First-principles data

Formula & Case & Theory & Remark & Result \\
\hline
amorphous In-Ga-Zn oxide (In:Ga:Zn = 2:3:1) & Zn atom (with a share of the trapped electrons; neighbours O at 2.04, 2.05 and 2.29 Å; nearest metal Ga at 2.54 Å; 1.56 Å from the defect) at an O vacancy with one H 2.5 Å away (charge -1; as H on metal; the missing O was bonded to 2 Ga and 1 Zn; the metals nearest to the vacant site are Ga at 1.4 Å, Zn at 1.6 Å, Ga at 2.9 Å, Ga at 3.4 Å and Zn at 3.4 Å) & r2SCAN & not checked against measurements; a learned potential made the glass; metals trap two of the electrons, and in HSE06 such forms are almost never as stable as charge +1; without the cell's charged background, about 0.2 eV higher per unit of positive charge; with the core hole its sign may differ & initial-state Zn 1s binding-energy shift (relative to its element's mean in the defect-free film) 0.54 eV; initial-state Zn 1s binding-energy shift (relative to the same atom without the defect) 0.46 eV \\
amorphous oxide with a metal composition of In:Ga:Zn = 1:3:2 & Zn atom (neighbours O at 1.90, 1.93, 1.98 and 2.10 Å; nearest metal Ga at 2.81 Å), defect-free, melt-quenched sample 6 & r2SCAN & not checked against measurements; a learned potential made the glass & initial-state Zn 1s binding-energy shift (relative to its element's mean in the defect-free film) 0.04 eV \\
amorphous gallium-zinc oxide (1:5 Ga:Zn) & Zn atom (bonded to 4 O; to 5 O without the defect; 2.48 Å from the defect) at interstitial H (charge -1; as H on metal; nearest metals Zn at 1.6 Å, Zn at 1.7 Å, Zn at 2.5 Å, Zn at 3.0 Å and Ga at 3.0 Å) & r2SCAN & not checked against measurements; a learned potential made the glass; usually not the lowest form at this charge; includes a lasting rearrangement of the glass; without the cell's charged background, about 0.2 eV higher per unit of positive charge; with the core hole its sign may differ & initial-state Zn 1s binding-energy shift (relative to its element's mean in the defect-free film) -0.38 eV; initial-state Zn 1s binding-energy shift (relative to the same atom without the defect) -0.19 eV \\
low-density a-InGaZnO₄ (ρ = 4.75 g/cm³) & Zn atom (bonded to 4 O; 2.56 Å from the defect) at an O vacancy with one H 4.1 Å away (charge +1; as H on metal; the missing O was bonded to 2 Ga and 1 Zn; the metals nearest to the vacant site are Zn at 2.0 Å, Ga at 2.5 Å, Ga at 3.3 Å, In at 3.6 Å and In at 3.7 Å) & r2SCAN & not checked against measurements; a learned potential made the glass; includes a lasting rearrangement of the glass; without the cell's charged background, about 0.2 eV higher per unit of positive charge; with the core hole its sign may differ & initial-state Zn 1s binding-energy shift (relative to its element's mean in the defect-free film) 0.17 eV; initial-state Zn 1s binding-energy shift (relative to the same atom without the defect) -0.25 eV \\
amorphous oxide with a metal composition of In:Ga:Zn = 4:2:3 & Zn atom (bonded to 4 O; 3.61 Å from the defect) at an O vacancy (charge +2; the missing O was bonded to 2 In, 1 Ga and 1 Zn; nearest metals In at 2.1 Å, Zn at 2.3 Å, Ga at 2.5 Å, In at 2.7 Å and In at 3.4 Å) & r2SCAN & not checked against measurements; a learned potential made the glass; without the cell's charged background, about 0.2 eV higher per unit of positive charge; with the core hole its sign may differ & initial-state Zn 1s binding-energy shift (relative to its element's mean in the defect-free film) 0.16 eV; initial-state Zn 1s binding-energy shift (relative to the same atom without the defect) 0.03 eV \\
amorphous In-Ga-Zn oxide (In:Ga:Zn = 5:1:6) & Zn atom (bonded to 4 O; 2.71 Å from the defect) at interstitial H (charge -1; as a hydroxyl; nearest metals Zn at 2.5 Å, Zn at 2.6 Å, Ga at 2.6 Å, Zn at 2.7 Å and Zn at 3.0 Å) & r2SCAN & not checked against measurements; a learned potential made the glass; it may ionize in a larger cell; metals trap two of the electrons, and in HSE06 such forms are almost never as stable as charge +1; includes a lasting rearrangement of the glass; without the cell's charged background, about 0.2 eV higher per unit of positive charge; with the core hole its sign may differ & initial-state Zn 1s binding-energy shift (relative to its element's mean in the defect-free film) 0.08 eV; initial-state Zn 1s binding-energy shift (relative to the same atom without the defect) 0.46 eV \\
amorphous indium-zinc oxide (1:1 In:Zn) & Zn atom (bonded to 4 O; 2.25 Å from the defect) at an O vacancy holding two H (charge +2; as one H on metal and a hydroxyl; the missing O was bonded to 2 In and 2 Zn; nearest metals Zn at 1.9 Å, In at 2.1 Å, Zn at 2.6 Å, In at 3.0 Å and In at 3.6 Å) & r2SCAN & not checked against measurements; a learned potential made the glass; without the cell's charged background, about 0.2 eV higher per unit of positive charge; with the core hole its sign may differ & initial-state Zn 1s binding-energy shift (relative to its element's mean in the defect-free film) 0.06 eV; initial-state Zn 1s binding-energy shift (relative to the same atom without the defect) 0.23 eV \\
amorphous indium-zinc oxide (2:1 In:Zn) & Zn atom (bonded to 4 O; to 5 O without the defect; 3.14 Å from the defect) at an O vacancy holding two H (charge 0; as two H on metals; the missing O was bonded to 2 In and 2 Zn; nearest metals Zn at 2.1 Å, In at 2.3 Å, In at 2.5 Å, In at 3.0 Å and Zn at 3.3 Å) & r2SCAN & not checked against measurements; a learned potential made the glass; includes a lasting rearrangement of the glass; with the core hole its sign may differ & initial-state Zn 1s binding-energy shift (relative to its element's mean in the defect-free film) -0.04 eV; initial-state Zn 1s binding-energy shift (relative to the same atom without the defect) 0.15 eV \\
amorphous indium-zinc oxide (1:3 In:Zn) & Zn atom (bonded to 4 O; 2.89 Å from the defect) at an O vacancy holding two H (charge +2; as one H on metal and a hydroxyl; the missing O was bonded to 4 Zn; nearest metals Zn at 1.9 Å, Zn at 1.9 Å, Zn at 2.1 Å, Zn at 3.2 Å and Zn at 3.4 Å) & r2SCAN & not checked against measurements; a learned potential made the glass; without the cell's charged background, about 0.2 eV higher per unit of positive charge; with the core hole its sign may differ & initial-state Zn 1s binding-energy shift (relative to its element's mean in the defect-free film) -0.07 eV; initial-state Zn 1s binding-energy shift (relative to the same atom without the defect) 0.08 eV \\
amorphous oxide with a metal composition of In:Ga:Zn = 1:2:1 & Zn atom (bonded to 4 O; 2.95 Å from the defect) at interstitial H (charge -1; as H on metal; nearest metals Ga at 1.6 Å, Zn at 2.1 Å, In at 2.8 Å, Zn at 3.0 Å and Zn at 3.2 Å) & r2SCAN & not checked against measurements; a learned potential made the glass; usually not the lowest form at this charge; without the cell's charged background, about 0.2 eV higher per unit of positive charge; with the core hole its sign may differ & initial-state Zn 1s binding-energy shift (relative to its element's mean in the defect-free film) -0.38 eV; initial-state Zn 1s binding-energy shift (relative to the same atom without the defect) 0.08 eV \\
amorphous Ga-Zn oxide (Ga:Zn = 1:2) & Zn atom (neighbours O at 1.99, 1.99, 2.01, 2.02 and 2.32 Å; nearest metal Zn at 3.02 Å; 2.21 Å from the defect) at interstitial H (charge +1; as a hydroxyl; nearest metals Zn at 2.2 Å, Ga at 2.5 Å, Zn at 2.5 Å, Zn at 2.9 Å and Ga at 3.0 Å) & r2SCAN & not checked against measurements; a learned potential made the glass; without the cell's charged background, about 0.2 eV higher per unit of positive charge; with the core hole its sign may differ & initial-state Zn 1s binding-energy shift (relative to its element's mean in the defect-free film) 0.04 eV; initial-state Zn 1s binding-energy shift (relative to the same atom without the defect) 0.60 eV \\
amorphous oxide with a metal composition of In:Ga:Zn = 1:1:4 & Zn atom (bonded to 4 O; 3.79 Å from the defect) at interstitial H (charge +1; as a hydroxyl; nearest metals Zn at 2.3 Å, Ga at 2.4 Å, Zn at 2.5 Å, Ga at 2.6 Å and Zn at 3.1 Å) & r2SCAN & not checked against measurements; a learned potential made the glass; includes a lasting rearrangement of the glass; without the cell's charged background, about 0.2 eV higher per unit of positive charge; with the core hole its sign may differ & initial-state Zn 1s binding-energy shift (relative to its element's mean in the defect-free film) 0.57 eV; initial-state Zn 1s binding-energy shift (relative to the same atom without the defect) 0.14 eV \\
amorphous oxide with a metal composition of In:Ga:Zn = 3:2:1 & Zn atom (bonded to 4 O; to 5 O without the defect; 3.54 Å from the defect) at interstitial H (charge -1; as H on metal; nearest metals Zn at 1.6 Å, In at 1.9 Å, In at 2.8 Å, Ga at 3.1 Å and In at 3.4 Å) & r2SCAN & not checked against measurements; a learned potential made the glass; usually not the lowest form at this charge; includes a lasting rearrangement of the glass; without the cell's charged background, about 0.2 eV higher per unit of positive charge; with the core hole its sign may differ & initial-state Zn 1s binding-energy shift (relative to its element's mean in the defect-free film) -0.50 eV; initial-state Zn 1s binding-energy shift (relative to the same atom without the defect) -0.19 eV \\
amorphous indium-zinc oxide (1:5 In:Zn) & Zn atom (bonded to 4 O; 2.28 Å from the defect) at interstitial H (charge +1; as a hydroxyl; nearest metals Zn at 2.2 Å, Zn at 2.3 Å, Zn at 2.4 Å, Zn at 2.5 Å and Zn at 2.6 Å) & r2SCAN & not checked against measurements; a learned potential made the glass; without the cell's charged background, about 0.2 eV higher per unit of positive charge; with the core hole its sign may differ & initial-state Zn 1s binding-energy shift (relative to its element's mean in the defect-free film) 0.15 eV; initial-state Zn 1s binding-energy shift (relative to the same atom without the defect) 0.18 eV \\
amorphous oxide with a metal composition of In:Ga:Zn = 5:1:3 & Zn atom (neighbours O at 1.87, 1.87 and 1.98 Å; nearest metal In at 3.12 Å; 2.34 Å from the defect) at an O vacancy (charge +2; the missing O was bonded to 1 In and 3 Zn; nearest metals Zn at 2.2 Å, In at 2.2 Å, Zn at 2.3 Å, Zn at 2.3 Å and In at 2.8 Å) & r2SCAN & not checked against measurements; a learned potential made the glass; without the cell's charged background, about 0.2 eV higher per unit of positive charge; with the core hole its sign may differ & initial-state Zn 1s binding-energy shift (relative to its element's mean in the defect-free film) 0.71 eV; initial-state Zn 1s binding-energy shift (relative to the same atom without the defect) 0.82 eV \\
amorphous oxide with a metal composition of In:Ga:Zn = 3:1:1 & Zn atom (bonded to 4 O; 3.91 Å from the defect) at interstitial H (charge -1; as H on metal; nearest metals Zn at 1.6 Å, In at 2.3 Å, In at 2.6 Å, Zn at 3.7 Å and Ga at 3.7 Å) & r2SCAN & not checked against measurements; a learned potential made the glass; usually not the lowest form at this charge; includes a lasting rearrangement of the glass; without the cell's charged background, about 0.2 eV higher per unit of positive charge; with the core hole its sign may differ & initial-state Zn 1s binding-energy shift (relative to its element's mean in the defect-free film) -0.21 eV; initial-state Zn 1s binding-energy shift (relative to the same atom without the defect) -0.03 eV \\
amorphous gallium-zinc oxide (1:1 Ga:Zn) & Zn atom (bonded to 4 O; 3.67 Å from the defect) at interstitial H (charge -1; as H on metal; nearest metals Zn at 1.7 Å, Zn at 1.7 Å, Zn at 3.2 Å, Ga at 3.3 Å and Ga at 3.3 Å) & r2SCAN & not checked against measurements; a learned potential made the glass; usually not the lowest form at this charge; without the cell's charged background, about 0.2 eV higher per unit of positive charge; with the core hole its sign may differ & initial-state Zn 1s binding-energy shift (relative to its element's mean in the defect-free film) -0.19 eV; initial-state Zn 1s binding-energy shift (relative to the same atom without the defect) -0.01 eV \\
amorphous In-Ga-Zn oxide (In:Ga:Zn = 2:1:3) & Zn atom (bonded to 4 O; to 5 O without the defect; 2.36 Å from the defect) at an O vacancy (charge +2; the missing O was bonded to 3 In and 1 Zn; nearest metals In at 2.2 Å, Zn at 2.4 Å, In at 2.4 Å, In at 2.5 Å and Zn at 2.8 Å) & r2SCAN & not checked against measurements; a learned potential made the glass; without the cell's charged background, about 0.2 eV higher per unit of positive charge; with the core hole its sign may differ & initial-state Zn 1s binding-energy shift (relative to its element's mean in the defect-free film) 0.19 eV; initial-state Zn 1s binding-energy shift (relative to the same atom without the defect) 0.39 eV \\
amorphous oxide with a metal composition of In:Ga:Zn = 2:1:1 & Zn atom (bonded to 4 O; 3.89 Å from the defect) at an O vacancy (charge +2; the missing O was bonded to 1 In, 2 Ga and 1 Zn; nearest metals Ga at 2.1 Å, Ga at 2.3 Å, In at 2.7 Å, Ga at 3.0 Å and Zn at 3.0 Å) & r2SCAN & not checked against measurements; a learned potential made the glass; includes a lasting rearrangement of the glass; without the cell's charged background, about 0.2 eV higher per unit of positive charge; with the core hole its sign may differ & initial-state Zn 1s binding-energy shift (relative to its element's mean in the defect-free film) -0.12 eV; initial-state Zn 1s binding-energy shift (relative to the same atom without the defect) 0.05 eV \\
amorphous gallium-zinc oxide (2:1 Ga:Zn) & Zn atom (bonded to 5 O; to 4 O without the defect; 3.81 Å from the defect) at an O vacancy holding one H (charge -1; as H on metal; the missing O was bonded to 2 Ga and 1 Zn; nearest metals Ga at 1.8 Å, Ga at 1.9 Å, Ga at 3.1 Å, Ga at 3.1 Å and Zn at 3.3 Å) & r2SCAN & not checked against measurements; a learned potential made the glass; metals trap two of the electrons; without the cell's charged background, about 0.2 eV higher per unit of positive charge; with the core hole its sign may differ & initial-state Zn 1s binding-energy shift (relative to its element's mean in the defect-free film) -0.09 eV; initial-state Zn 1s binding-energy shift (relative to the same atom without the defect) -0.06 eV \\
amorphous oxide with a metal composition of In:Ga:Zn = 1:4:1 & Zn atom (bonded to 4 O; 2.39 Å from the defect) at interstitial H (charge +1; as a hydroxyl; nearest metals Zn at 2.4 Å, Ga at 2.6 Å, In at 2.7 Å, Ga at 2.9 Å and Ga at 3.3 Å) & r2SCAN & not checked against measurements; a learned potential made the glass; without the cell's charged background, about 0.2 eV higher per unit of positive charge; with the core hole its sign may differ & initial-state Zn 1s binding-energy shift (relative to its element's mean in the defect-free film) -0.21 eV; initial-state Zn 1s binding-energy shift (relative to the same atom without the defect) 0.17 eV \\
amorphous indium-zinc oxide (5:1 In:Zn) & Zn atom (bonded to 4 O; 3.07 Å from the defect) at interstitial H (charge -1; as H on metal; nearest metals Zn at 1.7 Å, In at 2.2 Å, In at 2.4 Å, Zn at 3.1 Å and In at 3.1 Å) & r2SCAN & not checked against measurements; a learned potential made the glass; usually not the lowest form at this charge; includes a lasting rearrangement of the glass; without the cell's charged background, about 0.2 eV higher per unit of positive charge; with the core hole its sign may differ & initial-state Zn 1s binding-energy shift (relative to its element's mean in the defect-free film) -0.38 eV; initial-state Zn 1s binding-energy shift (relative to the same atom without the defect) -0.04 eV \\
amorphous oxide with a metal composition of In:Ga:Zn = 1:3:6 & Zn atom (bonded to 5 O; 3.57 Å from the defect) at an O vacancy with one H 3.7 Å away (charge -1; as H on metal; the missing O was bonded to 1 Ga and 3 Zn; the metals nearest to the vacant site are Ga at 1.3 Å, Ga at 1.7 Å, Zn at 2.3 Å, Zn at 3.3 Å and Zn at 3.4 Å) & r2SCAN & not checked against measurements; a learned potential made the glass; metals trap two of the electrons, and in HSE06 such forms are almost never as stable as charge +1; without the cell's charged background, about 0.2 eV higher per unit of positive charge; with the core hole its sign may differ & initial-state Zn 1s binding-energy shift (relative to its element's mean in the defect-free film) -0.36 eV; initial-state Zn 1s binding-energy shift (relative to the same atom without the defect) -0.03 eV \\
amorphous oxide with a metal composition of In:Ga:Zn = 2:1:2 & Zn atom (bonded to 4 O; 3.71 Å from the defect) at an O vacancy (charge +2; the missing O was bonded to 2 In, 1 Ga and 1 Zn; nearest metals Ga at 2.1 Å, Zn at 2.4 Å, In at 2.4 Å, In at 2.7 Å and Ga at 3.0 Å) & r2SCAN & not checked against measurements; a learned potential made the glass; includes a lasting rearrangement of the glass; without the cell's charged background, about 0.2 eV higher per unit of positive charge; with the core hole its sign may differ & initial-state Zn 1s binding-energy shift (relative to its element's mean in the defect-free film) 0.42 eV; initial-state Zn 1s binding-energy shift (relative to the same atom without the defect) 0.01 eV \\